DFT results

ordered PtSe₁.₈Te₀.₂ (space group Cm), nanosheet, 2 layers / r2SCAN+rVV10+SOC / theoretical energy gap 0.44 eV
C15b Ni₄YMg, Ni_Y× center, 24-atom cell, from the pure elements / mBEEF (remark: doubtful: it includes the strain energy of another functional's geometry) / E_f 2.85 eV
Ta2Cr2O11 (space group R-3m), S substituting for O (site 3 of 3), 1 in 22 / optB86b-vdW (remark: doubtful: it includes the strain energy of another functional's geometry) / substitution energy E_sub 2.35 eV
RbK2LaI6 (space group R3), neutral I vacancy (site 2 of 2), 30-atom cell / r2SCAN meta-GGA / total magnetization of the cell 1 μB / maximum local spin moment 0.295 μB